crystal	symmetry	system	method	remark	result	experimental value
PZO (PbZrO3)	P2_1/m	-	SCAN0	-	calculated smallest direct gap 5.045 eV	-
beta-krypton difluoride	P4_2/mnm	under 2 GPa	rev-vdW-DF2	-	electron effective mass 0.93 m0	-
Na2O2Sr	P-3m1	-	BLYP	-	B_0 60 GPa	-
CaCu2GeTe4	I-4	-	MACE-MPA-0+D3(BJ) (machine-learned potential)	-	lowest ω_opt(Γ) (< 0 if imaginary) 21.69 cm^-1	-
Ag2AlGaSSe3	P1	-	GW (G₀W₀@r²SCAN)	-	calculated energy gap 2.2 eV	-
HgMnZn3Zr	R3m	uniaxial ε_[0001] = +2.4%, ε_⊥ = 0	HSE12s	-	DOS near E_F (about ±0.2 eV) 0.455 states/eV per atom; spin polarization near E_F -0.93 %; maximum site-projected spin moment 4.495 μ_B	-
CdH4K2	I4/mmm	-	SevenNet-0 (machine-learned potential)	without LO-TO splitting	highest phonon wavenumber at q = 0 (without LO–TO splitting) 1176 cm^-1	-
AgAuCoIn	F-43m	-	BLYP	not the ground state	magnetic moment per atom 0.4 μ_B/atom	-
Ti6VCrMn8	I4/mmm	-	PET-OMat-S (machine-learned potential)	-	single-crystal elastic constant C44 51.05 GPa; ν (Hill average) 0.309; longitudinal sound velocity v_l (polycrystalline) 6.105 km/s; transverse wave speed c_T in a polycrystalline solid 3.207 km/s; θ_D from the mean sound velocity 456.2 K	-
CuIn6NiPd4	I4/mmm	-	HSEsol	-	DOS near E_F (about ±0.4 eV) 0.222 states/eV per atom	-
MnNa2Se4Si	P-4	+1% equibiaxial strain in (100), other strain components zero	GGA-PBEsol	-	mean nearest-neighbor separation 2.486 Å; minimum distance from Se to its nearest neighbors 2.292 Å; longest Se bond length in the first coordination shell 2.484 Å	-
BiI6InNa2	R3	(0001) biaxial strain, ε = +0.5%	GGA-PBEsol	-	calculated smallest direct gap 1.379 eV	-
GeNb4Si3W2	Imma	-	r²SCAN	-	crystal density 9.604 g/cm3; mean nearest-neighbor separation 2.521 Å; lattice parameter a 7.090 Å; b-axis lattice constant 9.357 Å; unit-cell parameter c 9.342 Å	-
cubic indium(III) oxide	-	(111) biaxial strain, ε = -0.75%	SevenNet-l3i5 (machine-learned potential)	-	strain-induced change in total energy 1.059 meV atom⁻¹; average in-plane stress (tensile positive) -1.672 GPa	-
Ba5Cd5Zn	Amm2	(001) biaxial strain, ε = -1%	SevenNet-0 (machine-learned potential)	-	average volume per atom 36 Å³ per atom	-
Ag2HgS2Se2Si	Fmm2	-	DFT-LDA	-	B_0 70 GPa	-
Ru4Ta3Ti	I4/mmm	-	HSE	-	B_0 270 GPa	-
CdCu2GeTe4	I-42m	+2.4% equibiaxial strain in (001), other strain components zero	HSE	-	calculated energy gap 0.6 eV	-
InLuSn2	P4/nmm	+4.5% shear, axes [110] and [001]	r²SCAN+SOC	-	calculated energy gap 0.0 eV	-
As2Ga2In5Sb5	R3m	under 1 GPa	r²SCAN	-	average volume per atom 31 Å³ per atom	-
C6H3Cl2NO2	P2_1/m	under 6 GPa	PET-OMat-S+D3(BJ) (machine-learned potential)	without LO-TO splitting	highest phonon wavenumber at q = 0 (without LO–TO splitting) 3219 cm^-1	-
ruthenium(III) oxide (Ru2O3)	Cmcm	-	DFT-LDA	-	DOS near E_F (about ±0.2 eV) 0.711 states/eV per atom	-
GaInN2	R-3m	-	DFT-LDA	-	formation enthalpy -0.3 eV per atom	-
carbon disulfide (CS2)	Pbcn	-	r²SCAN+D3(BJ)	doubtful	electron effective mass 1.36 m0	-
O6RhRuSr2	R-3	-	HSE	-	maximum site-projected spin moment 2.015 μ_B	-
CsSnPBr6	P312	-	PET-OMat-S (machine-learned potential)	-	B_0 10 GPa	-
scheelite-type F4SrZn	-	-	r²SCAN	-	strong-absorption onset (α = 10 μm⁻¹) 7.093 eV; 589 nm reflectivity 3.756 %; refractive index n (λ = 589 nm) 1.481; extinction coefficient at 589 nm 0.000; refractive index n (λ = 193 nm) 1.659; extinction coefficient at 193 nm 0.086	refractive index 1.455 (at 589 nm, mean index of uniaxial crystal)
AlCuIrZr	P-43m	-	WC	-	calculated energy gap 0.0 eV	-
AlCo3Pt	Imm2	-	optPBE-vdW	-	DOS near E_F (about ±0.2 eV) 0.894 states/eV per atom; spin polarization near E_F -58.12 %; maximum site-projected spin moment 1.680 μ_B	-
In3MnSr	Pm-3m	ε_[001] = +2%, uniaxial	N12-SX	-	calculated energy gap 0.0 eV	-
Fe3MnNiPt	Pmm2	-	r²SCAN	doubtful	orbital moment of the most magnetic element 0.043 μ_B	-
MgScZn	P4/nmm	-	PET-OMat-S (machine-learned potential)	-	B_0 52 GPa	-